Simulation summary

Co4 Fe3 Ge1(0001) [R-3m] | DFT-r2SCAN | surface energy γ: 2.15 J m⁻²
Fe3 Si2 V1(11-20) [P-3m1] | DFT-r2SCAN | surface energy γ: 2.13 J m⁻²
Br6 Na3 Nd1(10-11) [R-3] | r2SCAN+rVV10 | surface energy γ: 0.26 J m⁻²
Bi24 O41 Sb2(100) [P222] | DFT-r2SCAN | surface energy γ: 0.65 J m⁻²
LaTcSi [P4/nmm], (001) surface | DFT-r2SCAN | surface energy γ: 0.41 J m⁻²
LaNb3O9 [C2/m], (31-1) surface | r2SCAN+rVV10 | surface energy γ: 1.07 J m⁻²
As4 Co3 Cr1(001) [Pm] | DFT-r2SCAN | surface energy γ: 1.15 J m⁻²
marcasite iron ditelluride(101), no spin | DFT-r2SCAN | surface energy γ: 0.66 J m⁻²
S4 Sc4 Se1(101) [C2/m] | DFT-r2SCAN | surface energy γ: 0.58 J m⁻²
monoclinic hafnium(IV) fluoride(31-1) | DFT-r2SCAN | surface energy γ: 0.49 J m⁻²
Mg3HgS4 [P-43m], (331) surface | DFT-r2SCAN (remark: may be polar) | surface energy γ: 0.71 J m⁻²
Ag1 In1 Mg2 Se4(120) [Pmn21] | r2SCAN+rVV10 | surface energy γ: 0.52 J m⁻²
Hg4BeS5 [I-4], (100) surface | r2SCAN+rVV10 | surface energy γ: 0.41 J m⁻²
O7 Ta2 Th1(100) [C2/m] | DFT-r2SCAN | surface energy γ: 0.94 J m⁻²
N2 Sc1 Ti1(10-14) [R-3m] | DFT-r2SCAN | surface energy γ: 1.41 J m⁻²
Cu2 Mg1 Se3 Si1 Te1(001) [Cm] | DFT-r2SCAN (remark: may be polar) | surface energy γ: 0.82 J m⁻²
potassium hexafluororuthenate(V) [R-3m], (01-12) slab | DFT-r2SCAN | surface energy γ: 0.16 J m⁻²
Ta2Ni3Si Laves phase(10-12) | DFT-r2SCAN | surface energy γ: 2.84 J m⁻²
Hf1 Sb2 Ti2 Zr1(001) [I4mm] | DFT-PBEsol | surface energy γ: 1.55 J m⁻²
La4O4TeS2 [Amm2], (101) surface | DFT-r2SCAN (remark: may be polar) | surface energy γ: 0.70 J m⁻²
Ti3 W13(10-11) [R-3m] | DFT-r2SCAN | surface energy γ: 3.58 J m⁻²
Al1 C2 Hf4(001) [Cmcm] | DFT-r2SCAN | surface energy γ: 2.08 J m⁻²
PbNd2Si2Se8 [C2/c], (31-1) surface | r2SCAN+rVV10 (remark: perhaps lowered by a distortion) | surface energy γ: 0.40 J m⁻²
Ba1 Br1 O2 Sb1(010) [Cmcm] | r2SCAN+rVV10 | surface energy γ: 0.48 J m⁻²